Simulation summary

HSE06//r2SCAN+rVV10 gives Mg_1 on monolayer MoSe2 (remark: the same calculation in r2SCAN+rVV10 missed its lab check on barriers) a hopping diffusion barrier in the easiest direction of 0.039 eV.
harmonic transition-state theory on RPBE//rev-vdW-DF2 predicts that surface Al–CH3CH(CH2)CH3 bond scission, Al(CH3CH(CH2)CH3)3Br* → Al(CH3CH(CH2)CH3)2Br* + CH3CH(CH2)CH3*, on the Al-terminated (110) surface of D023 ZrAl3 (remark: only an estimate, as no saddle converged) has a log10 of the forward rate constant in s⁻¹ (200 °C) of 10.3, a log10 of the forward rate constant in s⁻¹ (300 °C) of 10.7, a log10 of the forward rate constant in s⁻¹ (400 °C) of 11.0 and a log10 of the backward rate constant in s⁻¹ (300 °C, per site at unit coverages) of 7.0.
rev-vdW-DF2 gives CH2OH on Mo(110) with 2.9 preadsorbed (CH3)3CN per nm² (cell cross-section 1.75 nm^2) (remark: this method missed its lab check on clean surfaces) a formation energy (against CH4(g), H2O(g) and H2(g)) of 0.75 eV.
DFT-r2SCAN gives Ti substituting for Al at the RuAl(110)/N-terminated TiN(111) coincidence interface (on the most loosely packed Al site, 1.64 nm²/solute, 13:21 matched surface cells, rotated 11.3°, TiN strained by 1.7%/-1.2%) (remark: not checked against measurements; an idealized interface, with no sites tried inside the TiN) a segregation energy from a substitutional site in bulk RuAl (negative if bound) of 0.03 eV.
rev-vdW-DF2 gives a bilayer of PtSSe (S-Pt-Se from the bottom) midway between AbC AcB and AbC BaC stacking (sites lettered from the bottom, anions in capitals) (remark: not checked against measurements; sensitive to the choice of valence shells) an energy relative to AbC AcB stacking of 21.96 meV per unit cell and an interlayer spacing between the facing atomic planes of 2.942 Å.
r2SCAN+rVV10 gives antipolar ZrO2, orthorhombic, SG 61 (Pbca) (polar-phase (011) in-plane lattice, ε∥ = -2%, this phase in its lowest-energy epitaxial orientation) (remark: not checked against measurements) a computed band gap of 4.37 eV.
DFT-HSE06 gives the aluminum–aluminum complex (Al(Si)–Al(Si)) in quartz (silica) (P3221) (most favourable atomic arrangement for each defect charge) (remark: the supercell may bias an open shell's anisotropy; not checked against measurements) a change in formation energy at a hydrostatic volume change of -1.5% (charge +1, Fermi level at the valence band top) of 65 meV, a change in formation energy at a hydrostatic volume change of +1.5% (charge +1, Fermi level at the valence band top) of -66 meV, a change in formation energy at -2% biaxial strain in the (001) plane (charge +1, Fermi level at the valence band top) of 245 meV, a change in formation energy at +2% biaxial strain in the (001) plane (charge +1, Fermi level at the valence band top) of -275 meV, a change in formation energy at -1% strain under uniaxial stress along [100] in the most favourable orientation (charge +1, Fermi level at the valence band top) of 24 meV and a change in formation energy at +1% strain under uniaxial stress along [100] in the most favourable orientation (charge +1, Fermi level at the valence band top) of -77 meV.
LAK on r2SCAN geometries gives a Zn atom (neighbours O at 1.88, 1.90 and 2.03 Å; H at 1.65 Å; nearest metal Zn at 2.90 Å; 1.65 Å from the defect) at an O vacancy holding one H (charge +1; as H on metal; the missing O was bonded to 1 In and 2 Zn; nearest metals Zn at 1.8 Å, In at 2.1 Å, Zn at 2.4 Å, Zn at 3.4 Å and Zn at 3.5 Å) in amorphous In-Zn oxide (In:Zn = 1:1) (remark: such values missed their lab check; a learned potential made the glass; the structure isn't a minimum in HSE06) a quadrupole coupling C_Q of ⁶⁷Zn of -21.0 MHz and a field-gradient asymmetry η of 0.83.